PBEsol at r2SCAN's lattice run on gallium(III) antimonide, Si–H complex (Si(Sb)–Hᵢ), charge 0, C3v symmetry finished: bond length H-Si (at the defect, 64-site cell, one k-point) = 1.580 Å